DFT results

Calculations on a surface Hf atom (bonded to 6 O, and to F of the adsorbate; 1.5 Å below the adsorbate-free surface's top heavy atom) beside reacted SF4 (split into F3S (on O) and F (on Hf)) on hydroxylated m-HfO2(-111) slab with 2.3 singly coordinated and 2.3 bridge-bonded OH groups per nm² of surface (surface coverage 0.76 nm⁻²) with HSE06 ΔSCF on r2SCAN+rVV10 geometries (remark: its lab check passed, but had no case like this; other products may be lower; less sure for a transition metal in a compound) yield a binding energy offset of the hafnium 4f7/2 photoemission peak from the substrate's own peak of 0.06 eV.